Computed values

According to GGA-PBEsol, PdRhCo3 (Cmmm) has an energy relative to the composition-weighted average of Rh2Co3 and Pd2Co3 in their I4/mmm forms of 32.20 meV/atom, a Poisson's ratio from the Hill-averaged bulk and shear moduli of 0.299, a polycrystalline longitudinal elastic wave velocity vl of 5.934 km s⁻¹, an isotropic aggregate VS of 3.176 km s⁻¹ and a Debye temperature ΘD from the average sound velocity of 461.0 K.